r2SCAN predicts that a Bi atom occupying a Sn lattice site (Bi_Sn) in kesterite-type Cu2NiSe4Sn (1 of 4 replaced) has a density of states N(E) averaged over approximately EF ± 0.4 eV of 0.638 states/eV per atom.

rev-vdW-DF2 gives a Pb atom occupying a Ti lattice site (Pb_Ti) (6-fold site) in ε-OTi (5.56% Pb substitution) a density of states N(E) averaged over approximately EF ± 0.4 eV of 0.212 states/eV per atom.

r2SCAN+D3(BJ)-ATM gives a Bi atom occupying a Te lattice site (Bi_Te) in Pt2S2SeTe (Pm) (1 of 8 replaced) (remark: doubtful: the average over energy may be far from the value at the Fermi level itself, and can even change the other way) a density of states N(E) averaged over approximately EF ± 0.4 eV of 0.201 states/eV per atom.

PBEsol predicts that neutral Zn on the Hg site (Zn_Hg) in Fe2HgSb4Zn (P-3m1) (supercell of 48 atoms) has a density of states N(E) averaged over approximately EF ± 0.4 eV of 0.801 states/eV per atom, a DOS spin polarization near EF of -49.07 %, a net spin magnetic moment per cell of 14.03 μ_B and a maximum local spin moment of 1.333 μ_B.

r2SCAN predicts that a neutral Hf vacancy (next to 6 N) in Hf4CN3 (Pm-3m) (32-atom cell) has a density of states N(E) averaged over approximately EF ± 0.4 eV of 0.212 states/eV per atom.

PBE gives Zn substituting for Mg (next to 6 Cd and 6 Mg) in Mg2Cd (Cmcm) (1 in 24) (remark: doubtful) a density of states N(E) averaged over approximately EF ± 0.4 eV of 0.313 states/eV per atom.

LDA predicts that a neutral As-site vacancy (V_As) in AsNiRh (P4/nmm) (supercell of 24 atoms) (remark: doubtful) has a density of states N(E) averaged over approximately EF ± 0.4 eV of 0.660 states/eV per atom.

r2SCAN gives a Cd atom occupying a La lattice site (Cd_La) in FeLaO3 (R-3c) (25% Cd substitution) a density of states N(E) averaged over approximately EF ± 0.4 eV of 0.289 states/eV per atom, a DOS spin polarization near EF of -27.07 %, a net spin magnetic moment per cell of 16.62 μ_B and a maximum local spin moment of 3.653 μ_B.

PBEsol predicts that a neutral H interstitial (H_i) in C3Ta2Ti (Immm) (supercell of 30 atoms) has a density of states N(E) averaged over approximately EF ± 0.4 eV of 0.287 states/eV per atom.

LDA (VWN) predicts that AgLiTi2 (P4mm) has a density of states N(E) averaged over approximately EF ± 0.4 eV of 0.625 states/eV per atom.

PBE gives BiSb3 (Fm-3m) (remark: doubtful) a density of states N(E) averaged over approximately EF ± 0.4 eV of 0.614 states/eV per atom.

r2SCAN predicts that MoN2Nb (P3m1) has a density of states N(E) averaged over approximately EF ± 0.4 eV of 0.319 states/eV per atom.

PBE predicts that YAu4In (F-43m) has a density of states N(E) averaged over approximately EF ± 0.4 eV of 0.235 states/eV per atom.

PBE predicts that a Zn atom occupying a Ga lattice site (Zn_Ga) (site 2 of 4) in B2Ga4P5Sb (P3m1) (1 of 16 replaced) has a density of states N(E) averaged over approximately EF ± 0.4 eV of 0.078 states/eV per atom.

PBE gives V (Im-3m) a density of states N(E) averaged over approximately EF ± 0.4 eV of 1.655 states/eV per atom.

PBE+D3(BJ) gives neutral Al on the Cu site (Al_Cu) (site 2 of 2) in AlCu3 (P4/mmm) (supercell of 32 atoms) a density of states N(E) averaged over approximately EF ± 0.4 eV of 0.295 states/eV per atom.

revTPSS predicts that a neutral Hf-site vacancy (V_Hf) in HfSTe (P3m1) (supercell of 27 atoms) has a density of states N(E) averaged over approximately EF ± 0.4 eV of 0.269 states/eV per atom.

r2SCAN gives PtNi3Al4 (P4/mmm) a density of states N(E) averaged over approximately EF ± 0.4 eV of 0.413 states/eV per atom.

r2SCAN gives a substitutional Ge atom (Ge_Sb) in rhombohedral Sb (R-3m) (1 of 32 replaced) a density of states N(E) averaged over approximately EF ± 0.4 eV of 0.173 states/eV per atom.

PBEsol predicts that a Zn atom occupying an Al lattice site (Zn_Al) (next to 9 Al and 3 Co) in Al10CoMo (R-3) (10% Zn substitution) has a density of states N(E) averaged over approximately EF ± 0.4 eV of 0.358 states/eV per atom.

RPBE predicts that a Nb atom occupying a Ta lattice site (Nb_Ta) in C3Hf2TaW (R3m) (1 of 4 replaced) has a density of states N(E) averaged over approximately EF ± 0.4 eV of 0.459 states/eV per atom.

LAK predicts that SnGe5 (P3m1) has a density of states N(E) averaged over approximately EF ± 0.4 eV of 0.031 states/eV per atom.

r2SCAN+rVV10 gives Zn substituting for Si (site 2 of 2) in Pd2Si (P31m) (1 in 9) a density of states N(E) averaged over approximately EF ± 0.4 eV of 0.285 states/eV per atom.

PBEsol gives a neutral H interstitial (H_i) in Fe (Fm-3m) (supercell of 27 atoms) a density of states N(E) averaged over approximately EF ± 0.4 eV of 1.558 states/eV per atom, a DOS spin polarization near EF of -0.04 %, a net spin magnetic moment per cell of 0.102 μ_B and a maximum local spin moment of 0.124 μ_B.

PBE predicts that MoN3Nb2 (Cmcm) has a density of states N(E) averaged over approximately EF ± 0.4 eV of 0.347 states/eV per atom.

r2SCAN+D3(BJ) predicts that a neutral C vacancy in Nb3CN2 (P-6m2) (24-atom cell) has a density of states N(E) averaged over approximately EF ± 0.4 eV of 0.294 states/eV per atom.

optB86b-vdW gives a neutral C vacancy in rock-salt ZrC (Fm-3m) (32-atom cell) a density of states N(E) averaged over approximately EF ± 0.4 eV of 0.226 states/eV per atom.

r2SCAN predicts that a Zr atom occupying a Ta lattice site (Zr_Ta) in Si2Ta (Fddd) (6.25% Zr substitution) has a density of states N(E) averaged over approximately EF ± 0.4 eV of 0.252 states/eV per atom.

PBEsol gives TiNbCo4 (F-43m) a density of states N(E) averaged over approximately EF ± 0.4 eV of 1.457 states/eV per atom and a DOS spin polarization near EF of -8.19 %.

WC predicts that Si8TaW3 (Fmmm) has a density of states N(E) averaged over approximately EF ± 0.4 eV of 0.227 states/eV per atom.

PBEsol gives Ga2IrLi (Fm-3m) a density of states N(E) averaged over approximately EF ± 0.4 eV of 0.389 states/eV per atom.

PBEsol gives Ga2Y (P6/mmm) a density of states N(E) averaged over approximately EF ± 0.4 eV of 0.413 states/eV per atom.